Computed values

* gas-phase ion-pair formation e⁻ + InCpMe2 → InCpMe⁺ + CH3⁻ + e⁻: ωB97M-V//ωB97X-D3(BJ) (remark: not checked against measurements) Eth (thermochemical, 0 K) 8.27 eV
* Pca2_1 HfO2 (101) slab in vacuum (8 cation layers), polar axis along c, under +3% biaxial strain, clean surfaces: r²SCAN+rVV10 (remark: not checked against measurements; it may have no barrier to the lower form; only metastable) E_vac(P+ face) − E_vac(P− face) -1.45 eV
* bare W(110), isopropoxodimethylaluminium adsorbed on a full inhibitor layer of acetylacetone (enol) (bound by Hacac → C5H7O2* + ½ H2; 2.7 per nm²), less one molecule per cell,, 1.48 nm² cell, gas at 10 Pa: transition-state theory on optB88-vdW//r²SCAN+rVV10 (remark: not checked against measurements; with estimated vibrations) log10(equilibrium coverage) of the molecularly adsorbed species at 250 °C, as a fraction of sites and with reactions neglected 0.0
* c-[C(CH(CH3)2)CH2CH2CH(CH3)CHCH]* → c-[C(CH(CH3)2)CH2CH2C(CH3)CHCH]* + H* on Ru(10-15): rev-vdW-DF2 (remark: this method missed its lab check) activation energy from the adsorbed reactant 0.26 eV
* wurtzite AlN [P63mc, No. 186], As on the N site, charge q = 0, n_def = 1×10²⁰ cm⁻³: r²SCAN + T-matrix and Boltzmann transport (remark: this method missed its lab check) lattice thermal conductivity perpendicular to the c axis at 300 K 135 W/(m K), phonon thermal conductivity parallel to the c-axis at T = 300 K 134 W/(m K)
* gas-phase reaction between SiF4 and SiH3 yielding SiF3 and SiH3F by abstraction: transition-state theory with Eckart tunneling on ωB97M-V//ωB97X-D3(BJ) log10 of the high-pressure-limit rate constant (cm³ molecule⁻¹ s⁻¹) at 100 °C -29.0, log10 of the high-pressure-limit rate constant (cm³ molecule⁻¹ s⁻¹) at 200 °C -25.5, log10 of the high-pressure-limit rate constant (cm³ molecule⁻¹ s⁻¹) at 300 °C -23.2, log10 of the high-pressure-limit rate constant (cm³ molecule⁻¹ s⁻¹) at 400 °C -21.5
* amorphous In-Ga-Zn oxide (In:Ga:Zn = 1:1:4), O atom (neighbours Zn at 1.97 Å (which has 5 O), Zn at 1.97 Å (4 O), Zn at 2.00 Å (4 O); H at 2.26 Å; 2.26 Å from the defect) with the most spin in its sphere at interstitial H (charge 0; as H on metal; nearest metals Zn at 1.8 Å, Zn at 1.9 Å, Zn at 2.9 Å, Zn at 2.9 Å and Ga at 3.2 Å): LAK on r²SCAN geometries (remark: a learned potential made the glass; this form is never the stable one in HSE06) ¹⁷O isotropic hfcc -75.0 MHz, smallest-magnitude ¹⁷O A-tensor principal component -31.0 MHz, ¹⁷O hyperfine principal value (intermediate in magnitude) -31.0 MHz, principal value of A(¹⁷O) with the largest magnitude -165 MHz
* 4H-SiC [P63mc], O on C's site next to a vacancy of C, in its lowest form at each charge: DD-r²SCAN (remark: not checked against measurements) ΔV_rel (q = +2, EF = EV) -1.7 Å³, defect relaxation volume in charge state +2 at EF = E_CBM -0.7 Å³, change in formation energy per unit tensile biaxial strain in the (001) plane for charge state +2 with the Fermi level at the valence band maximum 247 meV/%, dE_f/dε for uniaxial stress ∥ [100] (ε > 0 in tension, q = +2, EF = E_VBM, min. over orientations) 51 meV/%, max ∂E_form/∂ε for [100] uniaxial stress, tension positive, maximum taken over orientations, charge state q = +2, εF = VBM 122 meV/%
* H–O bond cleavage in adsorbed OH, leaving H* and O*, on CoSi2(111) with Si termination: r²SCAN+rVV10//rev-vdW-DF2 (remark: not checked against measurements) reaction energy at infinite separation of the adsorbed species 0.19 eV
* Pt(OH)⁺ formation from gas-phase PtO(OH) (e⁻ + PtO(OH) → Pt(OH)⁺ + O + 2e⁻): PBE0-D3(BJ)//ωB97X-D3(BJ) (remark: not checked against measurements) Eth (thermochemical, 0 K) 13.45 eV
* the gas-phase dissociative ionization e⁻ + CF3COMe → CF3C(O)CH2⁺ (rearranged) + H + 2 e⁻, parent molecule: 1,1,1-trifluoroacetone: CCSD(T)//ωB97X-D3(BJ) Eth (thermochemical, 0 K) 13.74 eV
* Al0.75Sc0.25N in the NaCl (B1) structure containing 16.7% gallium on the metal sites, σ = 0, single SQS configuration, Al28Sc12Ga8N48: r²SCAN+rVV10 unit-cell parameter a 4.197 Å
* geminal-silanol-terminated α-quartz SiO2(0001) (9.7 OH nm⁻²), etch step (*O)2SiF2 + MeOH(g) → (*O)SiF2(OCH3) + *OH (MeOH breaking the Si-O back bond), lateral cell size: 1.44 nm²: r²SCAN+rVV10 vacuum-aligned HOMO level of the starting slab -8.17 eV, energy of the lowest unoccupied state of the initial slab, referenced to vacuum -1.95 eV, transition-state shift in the cell's outward dipole moment, referenced to the surface before the step 0.26 e Å
* Al3Sc [Pm-3m], randomly placed Sc atoms on Al sites, 5.8 per 100 lattice sites, or 8% of the Al sites: GGA-PBEsol typical nearest-neighbor distance d(Sc–Sc) 3.00 Å, typical distance d(Sc–Al) to the closest Al atom 2.86 Å, typical nearest-neighbor distance d(Al–Al) 2.88 Å
* the gas-phase dissociative ionization e⁻ + AlHF → AlH⁺ + F + 2 e⁻: PBE0-D3(BJ)//ωB97X-D3(BJ) (remark: not checked against measurements) Eth (thermochemical, 0 K) 13.39 eV
* adsorbate-free Mo(110), surface Mo atom (bonded to 10 Mo, and to I of the adsorbate; level with the adsorbate-free surface's top heavy atom; one of 6 alike) beside reacted SiH2I2 (split into Si (on Mo), 2 × H (on Mo) and 2 × I (on Mo)), adsorbed at an areal density of 0.89/nm²: r²SCAN on r²SCAN+rVV10 geometries (remark: other products may be lower) ground-state Bader charge of Mo 0.06 e, final-state partial charge on Mo from Bader analysis, including the charge of the core hole -0.39 e, initial-state Mo 3d5/2 CLS range over like atoms (max − min) 0.11 eV
* aqueous Si-Si bond oxidation reaction SiH(SiH3)2-SiH3 + H2SO5 (cluster model of silicon), microsolvated by 3 additional waters, 1 M etchant with its components preassociated, oxidation in a single step: ωB97M-V/SMD//B3LYP-D4 (remark: this method missed its lab check; probably too high, as this functional overestimates saddles with a long O-O bond) Gibbs energy of the transition state relative to the separated reactants (2 Si-O bonds form, Si-Si breaks, O-O breaks and 2 H transfers, 25 °C) 136.0 kJ/mol
* gaseous Sb(OEt)⁺, doublet, cation of: ethoxoantimony: ωB97X-D3(BJ) ZPVE 1.911 eV
* Cl on O's site in amorphous Ga-Zn oxide (Ga:Zn = 2:1), charge +1, as a chloride ion, with Cl bonded to Ga at 2.31 Å, Zn at 2.54 Å, Ga at 2.69 Å: r²SCAN (remark: a learned potential made the glass) highest local vibrational mode frequency of the defect (harmonic, frozen host) 284 cm⁻¹, net Bader charge of that chlorine atom -0.66 e
* the gas-phase dissociative electron attachment e⁻ + ClNO2 → NO2⁻ + Cl: ωB97M-V//ωB97X-D3(BJ) (remark: not checked against measurements) Eth (thermochemical, 0 K) -0.82 eV
* Mo(NH2)2⁺ + NH2⁻ channel in the electron-impact ion-pair dissociation of gas-phase Mo(NH2)3: CCSD(T)//ωB97X-D3(BJ) (remark: not checked against measurements) Eth (thermochemical, 0 K) 9.76 eV
* aqueous conversion of [Zn(C6H5O7)(H2O)3]⁻ (octahedral, singlet, ligand bound by 1 alcohol OH and 2 carboxyl O, protonated at coordinated alcohol O) to [Zn(C6H5O7)(H2O)4]⁻ (octahedral, singlet, ligand bound by 1 alcohol OH and 1 carboxyl O, protonated at coordinated alcohol O), balanced by liquid water; ligand, in any protonation state: citrate: r²SCAN-D4/SMD//B3LYP-D4 with no outer waters (remark: not checked against measurements) ΔG°(25 °C) 17.0 kJ/mol
* cubic Ca1 F2 [Fm-3m, No. 225], Cr on the Ca site: DD-RSH-CAM (remark: this charge state isn't settled) distance between Cr and its nearest neighbor F in the -4 charge state 2.81 Å, Cr off-site displacement, q = -4 0.67 Å
* (2×1)-reconstructed Si(100) with each dimer capped by one NH2 and one H (NH2 groups all on the same side of the row), reaction BuSH → SBu* + H* (by S-H scission, opening one of the surface's Si-Si bonds; BuSH = butanethiol), 1.18 nm² periodic slab model: optB88-vdW//r²SCAN+rVV10 (remark: not checked against measurements) energy change of reaction from isolated reactants to adsorbed products -0.95 eV